Calculated properties

ilmenite-type ZnSnO3 (space group R-3), Al substituting for Sn (Al_Sn), 1 in 8; PBE+D3(BJ) (remark: doubtful: it includes the strain energy of another functional's geometry); energy of substitution: -1.61 eV
TiP-type HfP, C substituting for P (C_P) (site 2 of 2), 1 in 16; PBEsol; energy of substitution: 1.03 eV
CaIn2Si2 (space group P2), As substituting for Si (As_Si) (5-fold site), 1 in 12; r²SCAN (remark: doubtful: it includes the strain energy of another functional's geometry); energy of substitution: -1.05 eV
RbGa3 (space group F222), Si substituting for Ga (Si_Ga) (4-fold site), 1 in 18; PBE; energy of substitution: 0.71 eV
IrCuAl2 (space group Cmme), Cd substituting for Al (Cd_Al) (12-fold site), under +1.2% of biaxial strain in the (010) plane (on the ordered crystal's own axes), 1 in 16; PBEsol; energy of substitution: 1.66 eV
ZrNi5 (space group F-43m), Cu substituting for Ni (Cu_Ni) (16-fold site), 1 in 20; PBE (remark: doubtful: it includes the strain energy of another functional's geometry); energy of substitution: -0.24 eV
YNi2B2C (space group I4/mmm), Ti substituting for Y (Ti_Y), 1 in 5; PET-OMat-S (machine-learned potential); energy of substitution: 1.37 eV
CdZn5O6 (space group Pmm2), Cu substituting for Zn (Cu_Zn) (site 1 of 3), 1 in 10; PBE; energy of substitution: 2.40 eV
TiSiC2 (space group P3m1), As substituting for C (As_C) (site 6 of 6), 1 in 24; PBEsol; energy of substitution: 1.94 eV
SrMgSe2 (space group R-3m), Ag substituting for Sr (Ag_Sr), under -1.5% of biaxial strain in the (0001) plane ({111} on the underlying cubic axes), 1 in 7; PBEsol+D3 (remark: doubtful: it includes the strain energy of another functional's geometry); energy of substitution: 4.63 eV
InBi (space group F-43m), Pb substituting for In, 1 in 16; PET-OMat-S (machine-learned potential); energy of substitution: 0.35 eV
In4Ga3AlN8 (space group P3m1), Pb substituting for In (site 2 of 4), 1 in 12; r²SCAN; energy of substitution: 2.36 eV